Within PET-MAD-S 1.6 (machine-learned potential), Cu3Ag intermetallic (I4/mmm, #139) is found to have a formation enthalpy of 0.09 eV atom⁻¹.